Simulation summary

formula & system & theory & remark & result \\
\hline
acac ligand loss from Zn(acac)* to give Zn* + acac* on Mo(110) & acac: acetylacetonate & harmonic transition-state theory on rev-vdW-DF2 & this method missed its lab check on barriers; no saddle, as the path falls straight to the products; a reactant or product has no intact minimum & log₁₀(k_−1/s⁻¹), reverse step, per site with θ = 1 for each reacting adsorbate, T = 300 °C 9.7 \\
the reaction CH2N* → HCN* + H* on Si-terminated tetragonal MoSi2(112) & - & harmonic transition-state theory on rev-vdW-DF2 & this method missed its lab check on barriers; the surface itself rearranges; the barrier may be too low, as DFT didn't follow the whole path & log₁₀(k_−1/s⁻¹), reverse step, per site with θ = 1 for each reacting adsorbate, T = 300 °C 2.8 \\
reaction Ru(PhEt)(chd)* → Ru(cyclo[CH2CHCHCHCHCH])(PhEt)* + H* on Ru(10-15) & PhEt: ethylbenzene, chd: 1,3-cyclohexadiene & harmonic transition-state theory on r²SCAN+rVV10//rev-vdW-DF2 & the same calculation in rev-vdW-DF2 missed its lab check on barriers & log₁₀(k_−1/s⁻¹), reverse step, per site with θ = 1 for each reacting adsorbate, T = 300 °C 5.3; log10 of the reaction probability per incident gas molecule at 300 °C 0.0 \\
reaction Co(Me-amd)2* → Co(CH3NC(CH3)NCH2)(Me-amd)* + H* on Al/Co-terminated CoAl(110) & Me-amd: N,N'-dimethylacetamidinate & harmonic transition-state theory on r²SCAN+rVV10//rev-vdW-DF2 & the same calculation in rev-vdW-DF2 missed its lab check on barriers; the energy of spin polarization is rev-vdW-DF2's; may be bound too weakly, as this method favours another spin; the slab's lower magnetic state isn't used & log₁₀(k_−1/s⁻¹), reverse step, per site with θ = 1 for each reacting adsorbate, T = 300 °C 3.3 \\
TiBr$_4$(ads) + AlH$_2$(ads) → AlH$_2$Br(ads) + TiBr$_3$(ads) on Al-terminated γ-TiAl(110) & - & harmonic transition-state theory on rev-vdW-DF2 & this method missed its lab check on barriers; a bond is so stretched that an adsorbate may be little more than its pieces & log₁₀(k_−1/s⁻¹), reverse step, per site with θ = 1 for each reacting adsorbate, T = 300 °C 8.8 \\
SiClN(CH$_3$)$_2$* → N(CH$_3$)$_2$* + SiCl* on Si-terminated C54-TiSi$_2$(111) & - & harmonic transition-state theory on optB88-vdW//rev-vdW-DF2 & the same calculation in rev-vdW-DF2 missed its lab check on barriers; a lower minimum than the products' lies just after the saddle & log₁₀(k_−1/s⁻¹), reverse step, per site with θ = 1 for each reacting adsorbate, T = 300 °C 9.6 \\
the reaction Al(C2H5)2Br* → Al(C2H5)Br* + C2H5* on Al-terminated Al3Ti(110) & - & harmonic transition-state theory on RPBE//rev-vdW-DF2 & no saddle, as the path falls straight to the products; a reactant or product has no intact minimum & log₁₀(k_−1/s⁻¹), reverse step, per site with θ = 1 for each reacting adsorbate, T = 300 °C 8.9 \\
dissociation of BH$_2$N(C(CH$_3$)(NCH$_3$))(CH$_3$)* into BHN(C(CH$_3$)(NCH$_3$))(CH$_3$)* and H* on Cu(111) & - & harmonic transition-state theory on RPBE//rev-vdW-DF2 & - & log₁₀(k_−1/s⁻¹), reverse step, per site with θ = 1 for each reacting adsorbate, T = 300 °C 10.4; log10 of the reaction probability per incident gas molecule at 300 °C -14.2 \\
reaction H2O* + O* → 2 OH* on Si-terminated MnP-type RhSi(011) (axes b < a < c) & - & harmonic transition-state theory on rev-vdW-DF2 & this method missed its lab check on barriers; the barrier may be too low, as DFT didn't follow the whole path & log₁₀(k_−1/s⁻¹), reverse step, per site with θ = 1 for each reacting adsorbate, T = 300 °C -3.9 \\
the reaction hfac* → CF2C(O)CHC(CF3)O* + F* on Al-terminated θ-CuAl2(001) & hfac: hexafluoroacetylacetonate & harmonic transition-state theory on r²SCAN+rVV10//rev-vdW-DF2 & the same calculation in rev-vdW-DF2 missed its lab check on barriers & log₁₀(k_−1/s⁻¹), reverse step, per site with θ = 1 for each reacting adsorbate, T = 300 °C -5.6 \\
the reaction IrCl3* → IrCl2* + Cl* on Ir(111) & - & harmonic transition-state theory on RPBE//rev-vdW-DF2 & a bond is so stretched that an adsorbate may be little more than its pieces; it probably has a faster way to split & log₁₀(k_−1/s⁻¹), reverse step, per site with θ = 1 for each reacting adsorbate, T = 300 °C 6.2 \\
the reaction SiCl3N(CH3)2* → N(CH3)2* + SiCl3* on Si-terminated tetragonal WSi2(112) & - & harmonic transition-state theory on RPBE//rev-vdW-DF2 & only an estimate, as no saddle converged & log₁₀(k_−1/s⁻¹), reverse step, per site with θ = 1 for each reacting adsorbate, T = 300 °C -11.7; log10 of the reaction probability per incident gas molecule at 300 °C -20.1 \\
Rh(111)-mediated dissociation AlH(N(CH$_3$)$_3$)_ad → Al(N(CH$_3$)$_3$)_ad + H_ad & - & harmonic transition-state theory on RPBE//rev-vdW-DF2 & - & log₁₀(k_−1/s⁻¹), reverse step, per site with θ = 1 for each reacting adsorbate, T = 300 °C 12.4 \\
reaction Mo(N(CH3)2)3(NH3)* → Mo(N(CH3)2)3* + NH3* on Mo/N-terminated β-Mo2N(001) & - & harmonic transition-state theory on RPBE//rev-vdW-DF2 & the program warned about an electronic state & log₁₀(k_−1/s⁻¹), reverse step, per site with θ = 1 for each reacting adsorbate, T = 300 °C -4.3 \\
the reaction TaHCl4* → TaCl4* + H* on Al-terminated Al3Ta(110) & - & harmonic transition-state theory on optB88-vdW//rev-vdW-DF2 & the same calculation in rev-vdW-DF2 missed its lab check on barriers; the program warned about an electronic state & log₁₀(k_−1/s⁻¹), reverse step, per site with θ = 1 for each reacting adsorbate, T = 300 °C 8.9 \\
the reaction Al(acac)I* → AlI* + acac* on Al/Rh-terminated RhAl(110) & acac: acetylacetonate & harmonic transition-state theory on RPBE//rev-vdW-DF2 & - & log₁₀(k_−1/s⁻¹), reverse step, per site with θ = 1 for each reacting adsorbate, T = 300 °C 12.4 \\